compound  symmetry  system  functional  remark  result
extra Ta atom in organosilicate glass (SiCOH), CH2 bridge fraction 25%  -  q = +3, ensemble mean over amorphous models, lowest-energy site in each  r²SCAN  this method missed its lab check; the glass is a bond-switching model  d_min(Ta–X), X = any neighbouring atom 1.70 Å
Si(111), with one H on each top Si atom  -  one impact of a neutral 25 eV Ar atom, incident along the normal, on a line that passes 1.72 Å from H 1.5 Å above the top and 1.72 Å from Si at the top, slab at 0 K, depths below the host's highest atom, negative above it  r2SCAN molecular dynamics  one trajectory, not a mean  kinetic energy (KE) of the bombarding particle after 39.7 fs 13.19 eV; kinetic energy (KE) of the bombarding particle after 47.6 fs 12.29 eV; kinetic energy (KE) of the bombarding particle after 75.4 fs 3.58 eV; kinetic energy (KE) of the bombarding particle after 205.8 fs 0.80 eV; kinetic energy (KE) of the bombarding particle after 369.1 fs 0.16 eV; kinetic energy (KE) of the bombarding particle after 532.1 fs 0.08 eV
bilayer of α-In2Se3-type In2Te3 (fourfold side up) on α-In2Se3-type In2Te3 (fourfold side down) in AbBcA BcAaB stacking  -  anion positions in capital letters, lowest atomic plane first  rev-vdW-DF2 with spin-orbit coupling  not checked against measurements; a layer's own planes slip at some shifts, so it may keep its form only by symmetry  E_VBM(Γ) − E_vac (top side) -4.620 eV; layer 1 contribution to the VBM (layers counted from the bottom) 50 %; layer 2 contribution to the VBM (layers counted from the bottom) 50 %; Γ-point CB edge position vs. top vacuum level -4.374 eV; layer 1 character of the conduction-band minimum (bottom layer = 1) 50 %; layer 2 character of the conduction-band minimum (bottom layer = 1) 50 %
amorphous In-Ga-Zn oxide (In:Ga:Zn = 1:3:6)  -  O atom (bonded to 1 In, 1 Ga and 2 Zn; 3.88 Å from the defect) at an O vacancy holding one H (charge -1; as H on metal; the missing O was bonded to 1 Ga and 3 Zn; nearest metals Ga at 1.8 Å, Zn at 2.0 Å, Zn at 2.0 Å, Zn at 2.6 Å and In at 3.3 Å)  HSE06 on r2SCAN geometries  such values missed their lab check; a learned potential made the glass; it may ionize in a larger cell; metals trap two of the electrons, and in HSE06 such forms are almost never as stable as charge +1  C_Q(¹⁷O) 2.87 MHz
ZnTe  F-43m  vacancy of Te next to a vacancy of Zn, in its lowest form at each charge  HSE06  not checked against measurements  E(0/2−) - E_VBM 1.67 eV; pressure coefficient of the (0/-2) transition level relative to the valence band maximum -108 meV/GPa; linear pressure coefficient of E_CBM − ε(0/-2) 217 meV/GPa
manganese diffusing along a symmetric Σ3 (111)[1-10] tilt grain boundary in BCC molybdenum  -  -  r²SCAN  this method missed its lab check  activation energy for migration of the Mn–vacancy pair on Mo sites along [1-10] 1.35 eV; activation energy for migration of the Mn–vacancy pair on Mo sites along [11-2] 1.36 eV; activation energy for migration of the Mn interstitial or interstitialcy along [1-10] 1.91 eV; activation energy for migration of the Mn interstitial or interstitialcy along [11-2] 1.91 eV
Ga dangling bond back-bonded to three N atoms near the Al2SiO5/GaN(0001) interface  -  0.9 Å into the GaN from interface 1, the Ga face, (0001), of GaN against Al2SiO5, total charge 0, reaction: Ga-H + H′2 → Ga-H′ + HH′  r2SCAN + transition-state theory with a kT/h prefactor  one path at one site in one model; not checked against measurements  log₁₀ of the forward reaction rate (s⁻¹) including zero-point energy at 125 °C 1.7; log₁₀ of the forward reaction rate (s⁻¹) including zero-point energy at 400 °C 6.5; log10 of the reverse-reaction rate per second with zero-point vibrational energy correction, 125 °C 5.3; log10 of the reverse-reaction rate per second with zero-point vibrational energy correction, 400 °C 8.7
Si diffusion along the Σ7 (321)[-111] symmetric tilt grain boundary in bcc W  -  -  r²SCAN  this method missed its lab check  substitutional Si energy relative to the most stable Si site there 0.00 eV; relative stability of the Si_W–V_W pair (energy above the most stable Si state there) 1.72 eV; interstitial or interstitialcy Si defect energy, with the most stable Si state there as zero 0.39 eV
monoclinic (P21/c) ZrO2 with V on 3.12% of cation sites and N on 1.56% of anion sites  -  fully relaxed, single Zr31VO63N SQS  LDA  -  mean static dielectric constant at fixed strain 20.1; smallest principal value of ε_r^S (static) 16.6; second-largest principal static permittivity at constant strain 21.5; maximum principal static dielectric constant, strain-clamped 22.3
Ti on the Ni site at the (011) twin boundary in MnP-type NiSi  -  solute coverage 3.01 atoms/nm²  r²SCAN  -  closest Ti-Si approach 2.46 Å; closest Ti-Ni approach 2.52 Å; QTAIM (Bader) atomic charge of the Ti solute 1.31 e; grain boundary expansion relative to the clean boundary, measured along the boundary normal 0.18 Å
rhombohedral perovskite lanthanum aluminate  -  substitutional N impurity at the O site paired with a substitutional Sr impurity at the La site, charge +2, C1 symmetry, further mode above the host's phonon bands: the highest of 3, largest on an O with 2 Al and 3 La as neighbours  r²SCAN  -  harmonic frequency ω 860 cm^-1
the gas-phase dissociative ionization e⁻ + WOCl4(thf) → WOCl4 + THF⁺ + 2 e⁻  -  thf: tetrahydrofuran  B2GP-PLYP-D3(BJ)//ωB97X-D3(BJ)  not checked against measurements  0 K thermochemical threshold energy 10.34 eV
rearranged form of amorphous InGaZnO4 with OH  -  recoil ejection of Ga(OH) from the surface, kick along the outward normal to the group Ga(OH) as a whole, which has 3 Ga-O bonds to the surface and whose Ga lies 2.48 Å below the highest atom, 1.16 nm² cell at 0 K, one trajectory after a recoil of 16.61 eV, the departing fragment being the kicked atoms with any ligands that hung on them, less any that have broken away  r2SCAN molecular dynamics  may be off, as the trajectory didn't conserve energy well; a learned potential made the glass  local magnetic moment of the ejected fragment (atomic spheres) at 82.23 fs 0.00 μB; local magnetic moment of the ejected fragment (atomic spheres) at 100.23 fs 0.00 μB; local magnetic moment of the ejected fragment (atomic spheres) at 121.23 fs 0.00 μB; local magnetic moment of the ejected fragment (atomic spheres) at 143.43 fs 0.00 μB; local magnetic moment of the ejected fragment (atomic spheres) at 172.35 fs 0.00 μB; local magnetic moment of the ejected fragment (atomic spheres) at 205.35 fs 0.00 μB
interstitial N at the metastable form of the coincidence interface of IrAl(110) with O-terminated α-quartz SiO2(0001)  -  solute coverage 1 atom per 1.27 nm², 10:6 coincidence cell, 0° rotation, SiO2 strained 1.4% and -0.6%  RPBE  the same calculation in r2SCAN missed its lab check; an idealized interface, with no sites tried inside the SiO2; the partner has distorted; the clean interface may be only metastable; the conductor would break within itself first; the fracture surfaces are metastable; the bare oxygen-rich face may have a lower form  solute-induced change in the work of separation per solute atom in the Rice-Wang model, solute on the IrAl side after fracture (negative = embrittling) -0.60 eV
Re diffusion in bulk hcp Ru  -  -  PBEsol  the same calculation in r2SCAN missed its lab check  substitutional Re energy relative to the most stable Re site there 0.00 eV; relative stability of the Re_Ru–V_Ru pair (energy above the most stable Re state there) 3.06 eV
gaseous Ni(PMe3)  -  name: (trimethylphosphine)nickel  binary-encounter-Bethe (BEB) theory on Hartree-Fock orbitals with an ωB97M-V threshold  not checked against measurements; its ionization threshold is unsure; a ground state's spin is unsure  ionization rate constant K_iz for Maxwellian electrons at T_e = 2 eV 2.9e-15 m³/s; ionization rate constant K_iz for Maxwellian electrons at T_e = 3 eV 1.1e-14 m³/s; ionization rate constant K_iz for Maxwellian electrons at T_e = 5 eV 3.7e-14 m³/s; ionization rate constant K_iz for Maxwellian electrons at T_e = 10 eV 1.4e-13 m³/s
θ-Al2O3  C2/m  Hf on Al's site next to N on O's site, in its lowest form at each charge  DD-r2SCAN  not checked against measurements  relaxation volume for q = -2, E_F at the VBM 16.2 Å³; V_rel (q = -2, E_F = CBM) 1.7 Å³; rate of change of the formation energy with equibiaxial tensile strain in (001), charge -2, Fermi level at the top of the valence band -374 meV/%; ∂E_form/∂ε for [100] uniaxial loading with free lateral relaxation, tensile strain positive, charge -2, Fermi energy at the VBM -137 meV/%
Ga2In≡As• dangling-bond center near the Al2O3/In0.5Ga0.5As(110) interface  -  1.0 Å into the In0.5Ga0.5As from interface 1, the upper (110) face of In0.5Ga0.5As against Al2O3, total charge 0, reaction: among the atoms of As• + HCl, a step that breaks As-Ga, Al-O, Al-O, Al-O, Al-Cl and O-H and forms As-Cl, Ga-O, Al-O, Al-H, O-Al, Al-O and Al-H  r2SCAN + transition-state theory with a kT/h prefactor  one path at one site in one model; a more direct path may be much lower; may include a change elsewhere in the stack; the reactants have a lower arrangement; not checked against measurements  log₁₀ of the forward reaction rate (s⁻¹) including zero-point energy at 125 °C -11.8; log₁₀ of the forward reaction rate (s⁻¹) including zero-point energy at 400 °C -1.5
a parallel bilayer of MoSi2N4 in AbBcBbA BcCaCcB stacking  -  under a vertical pressure of 4 GPa, sites lettered from the bottom, anions in capitals  r2SCAN+rVV10  not checked against measurements  interlayer gap Δz between the interfacial atomic planes 2.737 Å; electrostatic potential difference (vacuum above minus vacuum below) 239.3 mV; interlayer shear mode frequency in the rigid-layer approximation 26.3 cm^-1; rigid-layer breathing mode frequency 51.8 cm^-1; difference in mean electrostatic potential at the atomic sites (upper layer minus lower) 233.5 mV; interlayer charge transfer (electrons moved from the lower to the upper layer) -5.41 ×10¹² cm⁻²
Dy2O3  Ia-3  Ce on Dy's site, on the 8a site with 6 O neighbours at a mean 2.28 Å  r2SCAN with HSE06 band edges  not checked against measurements  zero-phonon transition energy for hole capture by the q = 0 defect 3.42 eV; Franck–Condon shift for hole capture at charge 0 1.08 eV; mean phonon energy of the q → q + 1 hole-capture transition with q = 0 62 meV; lower bound on the Huang–Rhys factor S for hole capture in charge state 0 17.5; classical activation energy for non-radiative capture of a hole by the defect with charge 0 1.27 eV; FWHM at 300 K of the luminescence from hole capture by a centre of charge 0 0.67 eV
substitutional Be on the Zr site in amorphous ZrB2  -  unweighted average over sites  RPBE on r2SCAN geometries  not checked against measurements; a learned potential made the glass; sites were chosen for an easy hop of the host's atom  migration energy for exchange with a neighbouring Zr vacancy 0.60 eV
γ-InSe (R3m) with As on 3.12% of the Se sites (5.3×10²⁰ cm⁻³)  -  bulk layered crystal, periodic array of neutral dopants, site beside 3 In (in its layer's lower half, along z), at the undoped r2SCAN+rVV10 lattice, site symmetry 3m, no spin-orbit coupling  TASK on r2SCAN+rVV10 geometries  the same calculation in HSE06 missed its lab check; another form is close in energy, and other methods may prefer it  band-filling shift of the absorption edge for as many holes in the rigid bands of the dopant-free host 0.607 eV; Drude effective mass for an equal density of holes in the rigid bands of the undoped host 0.579 m_e; bare plasma energy for the same number of holes in the rigid bands of the undoped host 1.12 eV
gaseous Ni(O)H  -  name: hydridooxonickel  binary-encounter-Bethe (BEB) theory on Hartree-Fock orbitals with an ωB97M-V threshold  not checked against measurements; a ground state's spin is unsure  12 eV total electron ionisation (EI) cross-section 0.0942 Å²
H2 adsorbate on the Ir(111) slab with a pre-existing adlayer of 2.5 Cp rings/nm²  -  supercell area of 1.61 nm²  r2SCAN+rVV10//rev-vdW-DF2  the same calculation in rev-vdW-DF2 missed its lab check on clean surfaces; the clean surface's cell may differ in width  coverage-induced change in adsorption energy from the clean surface (positive if weaker) -0.06 eV